| Crystal | Space group | Theory | Result |
|---|---|---|---|
| magnesium iron germanide MgFeGe | #129 | r2SCAN meta-GGA | μ_Fe 2.69 μ_B; μ_Ge -0.08 μ_B |
| barium strontium gold arsenide BaSrAuAs | #216 | r2SCAN+rVV10 | Pugh's ratio B/G 1.79; longitudinal elastic wave velocity (vl) 3.33 km s⁻¹; transverse speed of sound 1.89 km s⁻¹; average sound velocity 2.10 km s⁻¹; Debye temperature θD 203 K; lower limit of lattice thermal conductivity 0.42 W/m·K |